When ZnAlSbS (space group R3m) is calculated with PET-OMat-S (machine-learned potential), the ΔHf is -0.43 eV per atom.
When Ba3GeO (space group Pm-3m) is calculated with DFT (LDA), the ΔHf is -1.44 eV per atom.
We ran DFT-PBEsol on Mo3GeSi5 (space group #107) and found that its ΔHf is -0.53 eV per atom.
We ran PBEsol+D3(BJ) on Al2SnI6 (space group R3) (remark: doubtful: it includes the strain energy of another functional's geometry) and found that its ΔHf is -0.90 eV per atom.
We ran DFT (r2SCAN) on CaRuCuSi2 (space group #119) and found that its ΔHf is -0.55 eV per atom.
We ran MACE-MPA-0 (machine-learned potential) on Nb2TiSiC4 (space group P3m1) and found that its ΔHf is -0.04 eV per atom.
When Zr4Pd3Au (space group Pm) is calculated with DFT-PBEsol, the ΔHf is -0.64 eV per atom.
We ran DFT (r2SCAN) on Rb2CdGeSe4 (space group #82) (I-4 order with 33% unlike pairs) and found that its ΔHf is -0.84 eV per atom.
We ran DFT-PBEsol on MnFe3Pd (space group I4mm) and found that its ΔHf is 0.08 eV per atom.
We ran DFT-PBEsol on Cd2Zn4SSe5 (space group #8) and found that its ΔHf is -0.64 eV per atom.
We ran hybrid DFT (HSE06) on ScAgZn2 (space group Fm-3m) (remark: doubtful: it includes the strain energy of another functional's geometry) and found that its ΔHf is -0.26 eV per atom.
We ran DFT-PBEsol on V2NiRh (space group #63) and found that its ΔHf is -0.25 eV per atom.